DFT (r2SCAN) predicts that Fe7Ni2 (No. 69) has an elastic shear modulus of 73 GPa and a Young's modulus of elasticity of 194 GPa.